crystal	space group	system	theory	result
Ba3Be3AsP2H3	R3	-	DFT (r2SCAN)	VRH shear modulus G 44.70 GPa; Young's modulus E in the Hill approximation 107.3 GPa; energy relative to the composition-weighted average of BaBePH and BaBeAsH in their P3m1 forms -0.029 meV/atom; polycrystalline Poisson's ratio ν (Hill average) 0.201; aggregate compressional wave velocity V_P 5.147 km/s; polycrystalline shear wave velocity 3.149 km/s
W2RuNi2Si4	P3m1	-	WC	DOS within ~0.2 eV of E_F 0.424 states/eV per atom
tetragonal Bi2La7SbN2	No. 139	O_i^{×} defect, 24-atom supercell, elemental reference states	DFT (r2SCAN)	formation energy -4.30 eV
tetragonal Cd5STe4	No. 119	-	GAM	calculated maximum gap around the Fermi energy 0.741 eV; calculated ε(lowest unoccupied) − ε(highest occupied) 0.741 eV
tetragonal AlNi3Ca2Si4	No. 115	V_Ni^{×} defect (5-fold site), calculated in a cell of 30 atoms	r²SCAN+rVV10	DOS within ~0.4 eV of E_F 0.384 states/eV per atom
tetragonal HfBa2O4	No. 139	(001) face, 13.3 Å slab	DFT-PBEsol	surface formation energy 0.56 J/m²
tetragonal HgAgPS4	No. 82	-	PET-MAD-S 1.6 (machine-learned potential)	volume per atom 24.6 Å³/atom
monoclinic Al8Cu2Co	No. 12	(001) face, 5.0 Å slab	DFT (r2SCAN)	DOS within ~0.2 eV of E_F 0.374 states/eV per atom